formula	system	method	remark	result
amorphous HfO2 surface bearing 6.7 OH groups per nm²	reaction HfCl4 → HfCl3* + Cl* at a full inhibitor layer of 2,2,6,6-tetramethyl-3,5-heptanedione (enol) (bound by Hthd + OH* → C11H19O2* + H2O; 1.7 per nm²), less one molecule per cell,, 1.19 nm² surface unit cell, gas-phase pressure of 10 Pa	transition-state theory on rev-vdW-DF2//r2SCAN+rVV10	not checked against measurements; one patch of a glass that a learned potential made; the product can fall back, so it assumes a further step that takes 1 s; with estimated vibrations	log10 of the net rate per site in s⁻¹, ignoring competing reactions (150 °C) 2.2; log10 of the net rate per site in s⁻¹, ignoring competing reactions (250 °C) 1.9; log10 of the net rate per site in s⁻¹, ignoring competing reactions (350 °C) 1.8
methylated amorphous SiO2 (a model of SiOCH), with 2.8 Si-CH3 and 1.4 OH per nm²	reaction [C4H9O3P]H* + HfCl4 → [C4H9O3P]HfCl3* + HCl at a full inhibitor layer of butylphosphonic acid (bound by BuPO3H2 + OH* → PC4H10O3* + H2O; 0.7 per nm²), 1.45 nm² cell, gas at 10 Pa	transition-state theory on rev-vdW-DF2//r2SCAN+rVV10	not checked against measurements; a chelated product may be lower; no saddle was found; one patch of a glass that a learned potential made; the products lie above the transition state; the slab may have a lower form; with estimated vibrations	log10 of the net rate per site in s⁻¹, ignoring competing reactions (150 °C) 2.6; log10 of the net rate per site in s⁻¹, ignoring competing reactions (250 °C) 4.1; log10 of the net rate per site in s⁻¹, ignoring competing reactions (350 °C) 4.0
pristine W(110)	reaction Hf(NO3)4 → HfN4O12* (with its ring open) at a full inhibitor layer of acetylacetone (enol) (bound by Hacac → C5H7O2* + ½ H2; 2.7 per nm²), 1.48 nm² surface unit cell, gas-phase pressure of 10 Pa	transition-state theory on optB88-vdW//r2SCAN+rVV10	not checked against measurements; an upper limit; other bonds change too; with estimated vibrations	log10 of the net rate per site in s⁻¹, ignoring competing reactions (150 °C) 4.1; log10 of the net rate per site in s⁻¹, ignoring competing reactions (250 °C) 4.0; log10 of the net rate per site in s⁻¹, ignoring competing reactions (350 °C) 4.0
amorphous Si3N4 with 4.3 NH2 and 4.3 NH per nm²	reaction N-H* + Hf(NMe2)4 → N-Hf(NMe2)3* + HNMe2 (Hf(NMe2)4 = tetrakis(dimethylamido)hafnium), 1.16 nm² cell, gas at 10 Pa	transition-state theory on HSE06-D3(BJ)//r2SCAN+rVV10	r2SCAN+rVV10 missed its lab check on sticking probabilities; crowded by its periodic images; includes a surface proton's move; its edge-sharing tetrahedra may be unusually reactive; one patch of a glass that a learned potential made; the adsorbed molecule has a nearly broken bond; the slab has a lower form	log10 of the net rate per site in s⁻¹, ignoring competing reactions (150 °C) 3.8; log10 of the net rate per site in s⁻¹, ignoring competing reactions (250 °C) 2.1; log10 of the net rate per site in s⁻¹, ignoring competing reactions (350 °C) 0.7; log10 of the net rate per site in s⁻¹, ignoring competing reactions (450 °C) -0.3
pristine Mo(110)	reaction [C4H9S]* + SiH2(NEt2)2 → NEt2* + [C4H9S]SiH2(NEt2) (SiH2(NEt2)2 = bis(diethylamino)silane) at a full inhibitor layer of butanethiol (bound by BuSH → C4H9S* + ½ H2; 5.9 per nm²), less one molecule per cell,, 1.54 nm² surface unit cell, gas-phase pressure of 10 Pa	transition-state theory on r2SCAN+rVV10	not checked against measurements; from a constrained structure, not a true saddle; the final products' energy is unknown; with estimated vibrations	log10 of the net rate per site in s⁻¹, ignoring competing reactions (150 °C) -56.8; log10 of the net rate per site in s⁻¹, ignoring competing reactions (250 °C) -46.6; log10 of the net rate per site in s⁻¹, ignoring competing reactions (350 °C) -39.6
amorphous TiO2 with 4.1 OH per nm²	reaction O-H* + MoOF4 → O-MoOF3* + HF, 1.46 nm² cell, gas at 10 Pa	transition-state theory on r2SCAN+rVV10	this method missed its lab check on sticking probabilities; one patch of a glass that a learned potential made	log10 of the net rate per site in s⁻¹, ignoring competing reactions (150 °C) 4.1; log10 of the net rate per site in s⁻¹, ignoring competing reactions (250 °C) 4.2; log10 of the net rate per site in s⁻¹, ignoring competing reactions (350 °C) 4.1; log10 of the net rate per site in s⁻¹, ignoring competing reactions (450 °C) 3.9
clean TiN (100) facet	reaction MoF6 → MoF5* + F* at a full inhibitor layer of aniline (bound by aniline → C6H6N* + ½ H2; 4.5 per nm²), 1.78 nm² surface unit cell, gas-phase pressure of 10 Pa	transition-state theory on r2SCAN+rVV10	not checked against measurements; from a constrained structure, not a true saddle; the adsorbed precursor is ionized, so this holds only at about one per cell; the rate leaves out the wait in a deeper state, so may be far too fast; the top may be a constrained point on the way into the layer; with estimated vibrations	log10 of the net rate per site in s⁻¹, ignoring competing reactions (250 °C) -3.8; log10 of the net rate per site in s⁻¹, ignoring competing reactions (400 °C) -2.8; log10 of the net rate per site in s⁻¹, ignoring competing reactions (550 °C) -2.1
pristine Ru(0001)	reaction MoO2Cl2 → MoOCl2* + O* at a full inhibitor layer of acetylacetone (enol) (bound by Hacac → C5H7O2* + ½ H2; 2.5 per nm²), 1.57 nm² surface unit cell, gas-phase pressure of 10 Pa	transition-state theory on rev-vdW-DF2//r2SCAN+rVV10	not checked against measurements; the inhibitors move aside, over an unknown barrier; the product can fall back, so it assumes a further step that takes 1 s; with estimated vibrations	log10 of the net rate per site in s⁻¹, ignoring competing reactions (250 °C) -7.8; log10 of the net rate per site in s⁻¹, ignoring competing reactions (400 °C) -9.1; log10 of the net rate per site in s⁻¹, ignoring competing reactions (550 °C) -9.9
amorphous Al2O3 with 7.2 OH per nm²	reaction O-H* + MoO2Cl2 → O-MoO2Cl* + HCl at a full inhibitor layer of acetic acid (bound by AcOH + OH* → C2H3O2* + H2O; 5.4 per nm²), less one molecule per cell,, 1.11 nm² cell, gas at 10 Pa	transition-state theory on rev-vdW-DF2//r2SCAN+rVV10	not checked against measurements; one patch of a glass that a learned potential made; the reference layer relaxed to a lower form; the slab has a lower form; with estimated vibrations	log10 of the net rate per site in s⁻¹, ignoring competing reactions (250 °C) -4.9; log10 of the net rate per site in s⁻¹, ignoring competing reactions (400 °C) -4.0; log10 of the net rate per site in s⁻¹, ignoring competing reactions (550 °C) -3.4
amorphous WO3 with 4.1 OH per nm² (a model of tungsten's native oxide)	reaction O-H* + HfCl4 → O-HfCl3* + HCl at a full inhibitor layer of (dimethylamino)trimethylsilane (bound by SiMe3(NMe2) + H* → SiC3H9* + C2H7N; 2.7 per nm²), less one molecule per cell,, 1.46 nm² cell, gas at 10 Pa	transition-state theory on r2SCAN+rVV10	not checked against measurements; from a constrained structure, not a true saddle; one patch of a glass that a learned potential made; with estimated vibrations	log10 of the net rate per site in s⁻¹, ignoring competing reactions (150 °C) -7.2; log10 of the net rate per site in s⁻¹, ignoring competing reactions (250 °C) -5.9; log10 of the net rate per site in s⁻¹, ignoring competing reactions (350 °C) -5.1
amorphous InGaZnO4 with 6.9 OH per nm²	reaction BuSH → SBu* + H* (by S-H scission; BuSH = butanethiol), 1.16 nm² cell, gas at 10 Pa	transition-state theory on r2SCAN+rVV10	this method missed its lab check on sticking probabilities; a lower path may exist; one patch of a glass that a learned potential made; the product can fall back, so it assumes a further step that takes 1 s; the slab has a lower form; with estimated vibrations	log10 of the net rate per site in s⁻¹, ignoring competing reactions (150 °C) 3.9; log10 of the net rate per site in s⁻¹, ignoring competing reactions (250 °C) 2.6; log10 of the net rate per site in s⁻¹, ignoring competing reactions (350 °C) 0.1; log10 of the net rate per site in s⁻¹, ignoring competing reactions (450 °C) -1.9
pristine Cu(111)	reaction Hf(NMe2)4 → C8H23HfN4* + H* (by C-H scission; Hf(NMe2)4 = tetrakis(dimethylamido)hafnium) at a full inhibitor layer of acetic acid (bound by AcOH → C2H3O2* + ½ H2; 6.7 per nm²), 1.48 nm² surface unit cell, gas-phase pressure of 10 Pa	transition-state theory on optB88-vdW//r2SCAN+rVV10	not checked against measurements; assumes that the H is carried off; the inhibitors move aside, over an unknown barrier; with estimated vibrations	log10 of the net rate per site in s⁻¹, ignoring competing reactions (150 °C) -12.5; log10 of the net rate per site in s⁻¹, ignoring competing reactions (250 °C) -11.1; log10 of the net rate per site in s⁻¹, ignoring competing reactions (350 °C) -10.2